First-principles data

With rev-vdW-DF2, we obtain for Cd at the Cu position in CuPt7 in Fm-3m (1/4 substitution) (remark: doubtful: it includes the strain energy of another functional's geometry) a substitution energy of -0.30 eV.

Calculations on B at the Zn position in AlZnPS in R3m (1/16 substitution) with LDA (remark: doubtful) yield a substitution energy of 3.12 eV.

With r²SCAN+SOC, we obtain for Lu substituting for Pt (next to 10 Pt and 2 Ti) in TiPt8 in I4/mmm (1 in 24) (remark: doubtful: it includes the strain energy of another functional's geometry) a substitution energy of -2.66 eV.

Calculations on Cr at the Mo position (next to 6 Mo, 4 Nb and 4 Ti) in Mo3NbTi2 in C2 (1/12 substitution) with BEEF-vdW (remark: doubtful: it includes the strain energy of another functional's geometry) yield a substitution energy of 0.46 eV.

Calculations on P at the B position in W3B2 in P4/mbm (1/12 substitution) with GGA-PBEsol yield a substitution energy of 1.35 eV.

With GGA-PBEsol, we obtain for Sn substituting for Ir in NaMgIrH6 in F-43m (1 in 4) a substitution energy of 6.29 eV.

Calculations on Se substituting for N (site 2 of 2) in AuAgC4N4 in P2/c (1 in 16) with GGA-PBEsol yield a substitution energy of 2.08 eV.

With GGA-PBEsol, we obtain for Ga at the Ti position in B11 AuTi (1/16 substitution) a substitution energy of 0.58 eV.